Within HSE06+D3, a 2D slab of As₂OS₂ [P1, triclinic] (1-layer-thick film) is found to have a nearest-neighbor distance averaged over all atoms of 2.072 Å, a thickness t measured between outermost atomic centres of 3.157 Å, a unit cell dimension a of 4.511 Å and a unit cell dimension b of 9.485 Å.
The (11-20) surface of KYO2 [P63/mmc] (5.1 Å film) was studied in N12-SX, where its conduction band minimum below the vacuum level equals 1.05 eV.
Within HSEsol, Zr₅Ti₂N₇ [I4/mmm, tetragonal] is found to have a C33 of 601.0 GPa, a C44 of 145.9 GPa and a Poisson's ratio from the Hill-averaged bulk and shear moduli of 0.240.
Rb2CuAuCl6 [I4/mmm] was studied in DFT-LDA, where its direction-averaged hole mass mh (harmonic mean) equals 0.463 mₑ.
Fe₂Co₂Al₇ [C2/m, monoclinic] was studied in PET-OMat-S (machine-learned potential), where its frequency of the lowest Γ-point optical mode (negative values denote imaginary frequencies) equals 134.1 cm-1.
Pt₃SeTe₅ [P31m, trigonal] was studied in r2SCAN meta-GGA, where its unit cell dimension a equals 6.926 Å and its c lattice constant equals 5.480 Å.
Within HISS, an As-for-Sb substitution (5-fold site) in a sheet of InSb₂S₄F (substituted fraction x = 1/8) (remark: doubtful) is found to have an E_vac − E_VBM of 6.73 eV.
TiMnO₄ [P2₁/c, monoclinic] was studied in r2SCAN meta-GGA, where its calculated width of the largest electronic gap close to EF equals 1.118 eV and its calculated electronic gap between occupied and empty levels equals 1.118 eV.
Within vdW-DF-C09, the (1 0 0) surface plane of CoPt₂Cu [I4/mmm, tetragonal] (film thickness 3.8 Å) is found to have a work function of 5.21 eV.
Within mBEEF, a neutral Fe vacancy in FeIrO₄ [I4₁md, tetragonal] (24-atom simulation cell) is found to have a N(E) within ~0.4 eV of EF of 0.402 states/eV per atom, a spin polarization near the Fermi level of 1.17 %, a total spin moment ms of the cell of 2.409 μB and a largest atomic spin magnetic moment of 1.842 μB.
Hf₂VS₄Te₂ [C2/m, monoclinic] was studied in HISS, where its magnetic moment equals 0.22 μB per atom.
A neutral Bi interstitial in Mg₄Bi₃ [I-43d, cubic] (28-atom supercell, Bi-rich conditions) was studied in HSE06 hybrid DFT (remark: doubtful: it includes the strain energy of another functional's geometry), where its E_form equals 0.88 eV.
Within r2SCAN meta-GGA, eta-Mn₃N₂ [I4/mmm, tetragonal] (remark: not the ground state) is found to have an enthalpy of formation of -0.44 eV per atom. Experiment gives it a formation enthalpy of -191.63 kJ/mol, or -0.39722 eV/atom (298 K).
Within DFT (PBEsol), neutral Sb on the Zr site (14-fold site) in Zr₆IrSb₂ [P31m, trigonal] (27-atom simulation cell, with respect to the elemental phases) is found to have an E_form of 0.73 eV.
A Cd-for-Mg substitution in MgLa₂Ir₃Ge₄ [P-4m2, tetragonal] (substituted fraction x = 1/4) was studied in PET-OMat-S (machine-learned potential), where its energy of substitution equals 0.63 eV.
Within HSE06+D3(BJ), a 2D slab of PuBr₃ [Cmcm, orthorhombic] (1-layer-thick film) (remark: doubtful) is found to have a conduction band minimum below the vacuum level of 4.50 eV.